DFT results

| Crystal | Symmetry | System | Functional | Remark | Result |
|---|---|---|---|---|---|
| (110)-oriented CN<sub>3</sub>Ti<sub>4</sub> surface | P4/mmm | 8.5 Å thin film | DFT-r2SCAN | - | calculated electronic band gap 0.00 eV |
| K2AlF5 | P4/mmm | neutral K interstitial, 32-atom cell | DFT (LDA) | - | calculated widest gap in the density of states around E<sub>F</sub> 6.088 eV; calculated energy gap between occupied and unoccupied states 0.000 eV |
| Al<sub>2</sub>B<sub>3</sub>GaIn<sub>2</sub>P<sub>8</sub> | Pm | - | PET-MAD-S 1.6 (machine-learned potential) | - | average volume per atom 18.0 Å³/atom |
| HfGa | P-6m2 | (11-20) surface, 7.8 Å film | DFT-PBEsol | - | calculated electronic band gap 0.00 eV |
| ordered In<sub>0.5</sub>Ga<sub>0.5</sub>Sb | P3m1 | - | LAK | doubtful: it includes the strain energy of another functional's geometry | formation energy from the elements -0.27 eV per atom |
| (010)-oriented GeMoSi surface | Fdd2 | 11.0 Å thin film | DFT-PBEsol | - | E<sub>vac</sub> − E<sub>F</sub> 4.38 eV |
| MoS<sub>2</sub>Te<sub>2</sub>W | P-6m2 | point defect Al<sub>Mo</sub>, sublattice concentration 1/4 | DFT (LDA) | doubtful: it includes the strain energy of another functional's geometry | substitution energy 2.06 eV |
| Bi<sub>2</sub>Li | Cmcm | - | MACE-MPA-0 (machine-learned potential) | - | average volume per atom 28.1 Å³/atom |
| Pt3Te2SSe3 | - | sheet | DFT-HSE06 | doubtful: it includes the strain energy of another functional's geometry | enthalpy of mixing from the two-dimensional end members PtSSe and PtTeSe of the same structure type -5.003 meV per atom |
| (11-20)-oriented rhombohedral Bi surface | - | 6.8 Å thin film | DFT-PBEsol | - | average nearest-neighbor distance 2.930 Å; z<sub>max</sub> − z<sub>min</sub> of the slab's atomic positions 4.277 Å; shortest interatomic contact 2.848 Å |
| (100)-oriented PdPtSi<sub>2</sub> surface | Pmn2<sub>1</sub> | 3.5 Å thin film | rev-vdW-DF2 | - | surface formation energy 1.36 J/m^2 |
| (010)-oriented Pb<sub>5</sub>SSe<sub>2</sub>Te<sub>2</sub> surface | R3m | 6.6 Å thin film | DFT-PBE | doubtful: it includes the strain energy of another functional's geometry | surface formation energy 0.40 J/m^2 |
| BCSi<sub>4</sub>Ti<sub>12</sub> | P-62m | - | PET-OMat-S (machine-learned potential) | - | formation energy from the elements -0.63 eV per atom |
| (11-20)-oriented EuGe2-type Ge<sub>2</sub>Sr surface | - | 8.4 Å thin film | DFT-r2SCAN | - | E<sub>vac</sub> − E<sub>F</sub> 3.57 eV |
| C<sub>2</sub>N<sub>3</sub>Nb<sub>5</sub> | Cm | point defect Ta<sub>Nb</sub> (site 3 of 5), sublattice concentration 1/15 | SevenNet-0 (machine-learned potential) | - | substitution energy -0.18 eV |
| InGa2AlP3Sb | Pm | - | DFT-PBEsol | - | formation energy from the elements -0.25 eV per atom |
| PtTe | R-3m | sheet, 2 layers | PBE+D3(BJ) | - | DOS within ~0.2 eV of E<sub>F</sub> 0.467 states/eV per atom |
| (001)-oriented AsF<sub>6</sub>Na surface | Fm-3m | 8.1 Å thin film | DFT-PBEsol | - | E<sub>vac</sub> − E<sub>VBM</sub> 9.84 eV |
| C<sub>2</sub>LiMo | R-3m | point defect W<sub>Mo</sub>, sublattice concentration 1/7 | DFT-r2SCAN | - | lattice constant a 3.092 Å; lattice parameter c 15.33 Å; avg. dopant–NN distance (6 neighbors) 2.099 Å; per-atom volume change ΔV/V<sub>0</sub> 0.127 % |
| ordered AlP<sub>0.5</sub>As<sub>0.5</sub> | R3m | point defect Ge<sub>Al</sub> (next to 1 As and 3 P), +4.5% biaxial strain in the (0001) plane (cubic {111}), 1 in 14 substituted | DFT-PBEsol | - | substitution energy 1.61 eV |
| (11-20)-oriented AlBN<sub>2</sub> surface | R3m | 8.5 Å thin film | PBE+D3 | - | EA 2.61 eV |
| GeHfSi | F222 | - | LAK | - | DOS within ~0.4 eV of E<sub>F</sub> 0.280 states/eV per atom |
| O<sub>3</sub>PdSe | P2<sub>1</sub>/m | 2D sheet, 1-layer slab | HSE06@PBE | - | EA 3.75 eV |
| (11-20)-oriented S<sub>2</sub>ScTl surface | P6<sub>3</sub>/mmc | 9.3 Å thin film | DFT-r2SCAN | - | EA 2.85 eV |
| Co<sub>3</sub>Fe<sub>2</sub> | I4/mmm | neutral point defect Fe<sub>Co</sub> (14-fold site), simulation box of 25 atoms | DFT-PBE | - | DOS within ~0.4 eV of E<sub>F</sub> 0.777 states/eV per atom; spin polarization near the Fermi level -58.38 %; net spin magnetisation per cell 53.37 Bohr magnetons; largest local spin magnetic moment μ<sub>spin</sub> 2.725 Bohr magnetons |
| AlO<sub>4</sub>Ta | - | (001) thin film, thickness ~10 Å, Se replacing the outermost O atoms | HSEsol | - | EA 4.70 eV |
| AlGaInP<sub>3</sub> | Imm2 | - | DFT-PBE | - | lattice constant a 3.987 Å; b-axis lattice constant 3.993 Å; lattice parameter c 17.02 Å |
| C<sub>2</sub>HfIn | P2/m | - | rev-vdW-DF2 | - | calculated electronic band gap 0.00 eV |
| Ti4Si3Ge | P2/m | Al substituting for Si (site 2 of 3), under -1% of biaxial strain in the (001) plane (on the ordered crystal's own axes), 8.33% Al | DFT-PBE | - | lattice constant a 4.325 Å; b-axis lattice constant 3.616 Å; lattice parameter c 7.697 Å; avg. dopant–NN distance (12 neighbors) 2.758 Å; per-atom volume change ΔV/V<sub>0</sub> 0.446 % |
| FePdNi2 | P4/mmm | neutral Ni-on-Fe antisite, 32-atom cell, from the pure elements | DFT-r2SCAN | - | E<sub>form</sub> 0.57 eV |
| (100)-oriented CdMnTe<sub>2</sub> surface | Pmn2<sub>1</sub> | 9.2 Å thin film | PBE+U | not the ground state | largest local spin magnetic moment μ<sub>spin</sub> 4.575 Bohr magnetons |
| AgMg<sub>2</sub>Zn | Fm-3m | neutral point defect Zn<sub>Mg</sub>, simulation box of 32 atoms | DFT-PBE | - | mean outward relaxation of the nearest neighbours around the defect -0.066 Å; greatest distance moved by any host atom 0.079 Å |